DFT results

[LAK ΔSCF on r2SCAN geometries] amorphous gallium zinc oxide with an atomic Ga:Zn ratio of 2:1, Ga atom (with a share of the trapped electrons; neighbours O at 1.91, 2.02 and 2.04 Å; nearest metal Zn at 2.63 Å; 1.41 Å from the defect) at an O vacancy holding one H (charge -1; as H on metal; the missing O was bonded to 2 Ga and 1 Zn; nearest metals Ga at 1.4 Å, Zn at 1.5 Å, Ga at 2.1 Å, Zn at 3.1 Å and Ga at 3.3 Å) (remark: not checked against measurements; a learned potential made the glass; metals trap two of the electrons, and in HSE06 such forms are almost never as stable as charge +1; without the cell's charged background, about 0.2 eV higher per unit of positive charge): Ga 2p XPS binding energy shift vs. the mean over Ga atoms in the defect-free film = -0.82 eV
[r2SCAN ΔSCF] low-density a-InGaZnO4 model with ρ = 5.24 g·cm⁻³, Ga atom (with a share of the trapped electrons; neighbours O at 1.92, 2.01 and 2.09 Å; nearest metal Zn at 2.44 Å; 1.55 Å from the defect) at an O vacancy (charge 0; the missing O was bonded to 2 Ga and 1 Zn; nearest metals Zn at 1.5 Å, Ga at 1.5 Å, Ga at 2.6 Å, In at 3.3 Å and In at 3.8 Å) (remark: not checked against measurements; a learned potential made the glass; includes a lasting rearrangement of the glass): Ga 2p XPS binding energy shift vs. the mean over Ga atoms in the defect-free film = -0.35 eV